Calculated properties

NbSi₄C₅ (P3m1) was studied in GAM, where its density of states N(E) averaged over approximately EF ± 0.4 eV equals 0.226 states/eV per atom.
In on the Zn site in ZnCr₄C₂P (P6̄m2) (on 1 of 4 sublattice sites) was studied in GGA-PBEsol, where its density of states N(E) averaged over approximately EF ± 0.4 eV equals 0.905 states/eV per atom, its total magnetic moment per cell equals 0.003 μ_B and its maximum local spin moment equals 0.289 μ_B.
Within r²SCAN, a neutral Y vacancy in YPt4GaAl2 (R-3m) (32-atom cell) is found to have a density of states N(E) averaged over approximately EF ± 0.4 eV of 0.314 states/eV per atom.
Within GGA-PBEsol, Pt on the Pd site (next to 10 Pd and 2 Te) in Pd₇Te (Fm3̄m) (Pt doping level: 14.3%) is found to have a density of states N(E) averaged over approximately EF ± 0.4 eV of 1.167 states/eV per atom.
Within vdW-DF-C09, Sn substituting for Nb (site 2 of 2) in NbSe2 (P63/mmc) (1 in 12) is found to have a density of states N(E) averaged over approximately EF ± 0.4 eV of 0.602 states/eV per atom.
Sn substituting for In in Ti2InN (R-3m) (1 in 7) was studied in GGA-PBEsol, where its density of states N(E) averaged over approximately EF ± 0.4 eV equals 0.631 states/eV per atom.
In on the Ga site in Ga₄Zn₃Mg₂ (Fmmm) (on 1 of 16 sublattice sites) was studied in HSE06, where its density of states N(E) averaged over approximately EF ± 0.4 eV equals 0.312 states/eV per atom.
Cd on the Si site in B20 NiSi (on 1 of 16 sublattice sites) was studied in WC, where its density of states N(E) averaged over approximately EF ± 0.4 eV equals 0.335 states/eV per atom.
Within HSE12s, a neutral interstitial H atom in Ga₃FeLa₃Ge₂ (P31m) (27-atom simulation cell) is found to have a density of states N(E) averaged over approximately EF ± 0.4 eV of 0.288 states/eV per atom, a spin polarization near EF of 20.30 %, a total magnetic moment per cell of 7.003 μ_B and a maximum local spin moment of 2.865 μ_B.
Si substituting for As in BaPt2As2 (I4/mmm) (1 in 10) was studied in GGA-PBEsol, where its density of states N(E) averaged over approximately EF ± 0.4 eV equals 0.474 states/eV per atom.
Within GGA-PBEsol, a neutral Ru-on-Nb antisite (14-fold site) in Nb3MoRu2 (P4/mmm) (24-atom cell) is found to have a density of states N(E) averaged over approximately EF ± 0.4 eV of 0.851 states/eV per atom.
Within optB86b-vdW, NiRhMg₂Sb₂ (C2/c) is found to have a density of states N(E) averaged over approximately EF ± 0.4 eV of 0.572 states/eV per atom.
Within GGA-PBEsol, a neutral C interstitial in LaZrN2 (R-3m) (28-atom cell) is found to have a density of states N(E) averaged over approximately EF ± 0.4 eV of 0.249 states/eV per atom.
Within HSE06, Y substituting for La in La2RuNi3 (R-3m) (1 in 8) is found to have a density of states N(E) averaged over approximately EF ± 0.4 eV of 0.539 states/eV per atom.
Mg on the Ti site in Zn₂Co₂Ir₂TiHf (P4̄m2) (on 1 of 4 sublattice sites) was studied in HSE06, where its density of states N(E) averaged over approximately EF ± 0.4 eV equals 0.198 states/eV per atom.
Within GGA-PBEsol, Si on the Al site (site 4 of 7) in Al₇AgPt₅Ru₂ (Cm) (on 1 of 21 sublattice sites) (remark: doubtful: the cells may differ in a second way, such as a distortion that only some of them made, so their differences needn't come from the stated change) is found to have a density of states N(E) averaged over approximately EF ± 0.4 eV of 0.599 states/eV per atom.
Tl substituting for In (site 2 of 3) in Pt3In2 (P63/mmc) (1 in 16) was studied in SOGGA (remark: doubtful), where its density of states N(E) averaged over approximately EF ± 0.4 eV equals 0.227 states/eV per atom.
Neutral Rh on the Al site (site 2 of 8) in Al₈Rh₂Ir (P1) (33-atom simulation cell) was studied in r²SCAN, where its density of states N(E) averaged over approximately EF ± 0.4 eV equals 0.296 states/eV per atom.
A neutral Pt vacancy in Co3Pt (I4/mmm) (32-atom cell) was studied in GGA-PBEsol (remark: doubtful: it relaxed to a cell whose proportions differ from the given one's by over 8%), where its density of states N(E) averaged over approximately EF ± 0.4 eV equals 1.157 states/eV per atom, its spin polarization near EF equals -62.11 %, its total magnetic moment per cell equals 44.22 μ_B and its maximum local spin moment equals 1.821 μ_B.
Hg on the Al site (site 4 of 6) in Al₆AgNiRu₂ (C2) (on 1 of 18 sublattice sites) was studied in GGA-PBEsol, where its density of states N(E) averaged over approximately EF ± 0.4 eV equals 0.253 states/eV per atom.
A neutral Ti vacancy (site 1 of 3) in Nb₃Ti₃Hf₂C₄ (P3m1) (48-atom simulation cell) was studied in HSE06, where its density of states N(E) averaged over approximately EF ± 0.4 eV equals 0.453 states/eV per atom.
Within GGA-PBEsol, a neutral Ni vacancy (site 1 of 4) in NbPt3Ni8 (P3m1) (36-atom cell) is found to have a density of states N(E) averaged over approximately EF ± 0.4 eV of 1.361 states/eV per atom, a spin polarization near EF of -26.04 %, a total magnetic moment per cell of 8.524 μ_B and a maximum local spin moment of 0.579 μ_B.
Within GGA-PBEsol, Ga₃Ru₂Ca (Cmcm) is found to have a density of states N(E) averaged over approximately EF ± 0.4 eV of 0.580 states/eV per atom.
Within r²SCAN, Ni on the Zn site in In₇Zn (Fm3̄m) (on 1 of 4 sublattice sites) is found to have a density of states N(E) averaged over approximately EF ± 0.4 eV of 0.490 states/eV per atom.